First-principles data

r2SCAN predicts that the (101) surface of SrPdIn (Pnma) (ending in SrPd over Sr) has a surface energy of 0.65 J/m2. r2SCAN predicts that the (111) surface plane of V6SiSb (Pm-3) (top layer a half layer of Si, then 3 V) has a surface energy of 2.31 J/m2. r2SCAN+rVV10 predicts that the (11-2) surface plane of La6SbP2Se3 (C2/m) (top layer La6SbP2Se3, then La6SbP2Se3) has a surface energy of 0.73 J/m2. r2SCAN predicts that the (001) surface plane of ZrGeSb (P4/nmm) (top layer Sb, then Zr) has a surface energy of 0.85 J/m2. r2SCAN predicts that the (11-20) surface plane of CdAl4P4Se (R3m) (top layer CdAl4P4Se, then CdAl4P4Se) has a surface energy of 0.81 J/m2. r2SCAN predicts that the (100) surface plane of La10S19 (P42/n) (top layer S, then La2S2) has a surface energy of 0.80 J/m2. r2SCAN+rVV10 predicts that the (110) surface of Cs2PdBi2 (Cmcm) (ending in Cs over Bi and Cs) has a surface energy of 0.25 J/m2. r2SCAN+rVV10 predicts that the (100) surface plane of Sc3Te4 (C2/m) (top layer a half layer of Sc, then Te, Te, Sc and Sc) has a surface energy of 0.76 J/m2. r2SCAN predicts that the (011) surface plane of green phase Y211 (top layer Cu, then 2 O) has a surface energy of 1.07 J/m2. r2SCAN+U predicts that the (11-2) surface plane of CuNiO2 (C2/m) (top layer O, then CuNi) has a surface energy of 1.23 J/m2. r2SCAN gives the (001) surface of BaAu2Al (Pnma) (ending in Au over Al) a surface energy of 0.67 J/m2. r2SCAN gives the (001) surface plane of karrooite (magnesium dititanate) (top layer a half layer of MgO, then O) a surface energy of 1.07 J/m2. r2SCAN gives the (101) surface plane of Sr2CuGaO3S (P4/nmm) (top layer O, then Ga) a surface energy of 0.93 J/m2. r2SCAN predicts that the (010) surface plane of Li8Bi2PdO10 (C2/m) (top layer Li8Bi2PdO10, then Li8Bi2PdO10) has a surface energy of 0.67 J/m2. r2SCAN predicts that the (001) surface of LaCuZn2 (Cmcm) (ending in Zn over LaCu) has a surface energy of 1.24 J/m2. r2SCAN gives the (10-10) surface plane of TbAuGe (P63mc) (top layer AuGe, then 2 Tb) a surface energy of 1.52 J/m2. r2SCAN+rVV10 predicts that the (10-2) surface plane of C14H10Li2O6 (P21/c) (top layer H, then H and 2 C) has a surface energy of 0.22 J/m2. r2SCAN gives the (10-10) surface plane of Co6Si2B (P-62m) (top layer Co, then Si) a surface energy of 2.16 J/m2. r2SCAN predicts that the (001) surface plane of Ca2V2O7(O2) (C2/c) (top layer O, then O) has a surface energy of 0.45 J/m2. r2SCAN predicts that the (001) surface plane of Mn3B4 (Immm) (top layer Mn, then B) has a surface energy of 2.35 J/m2. r2SCAN gives the (001) surface of CaTi2F10 (C2) (ending in half a plane of F over F and TiF) a surface energy of 0.17 J/m2. r2SCAN predicts that the (010) surface plane of GaAlO3 (Pna21) (top layer 2 O, then Ga) has a surface energy of 1.58 J/m2. r2SCAN predicts that the (11-20) surface plane of Cu3VTe3Se (R3m) (top layer a half layer of Cu2Te2, then CuVTeSe) has a surface energy of 0.56 J/m2. r2SCAN+rVV10 gives the (001) surface of AgZn2AlTe4 (I-42m) (ending in half a plane of Zn over 2 Te) a surface energy of 0.48 J/m2.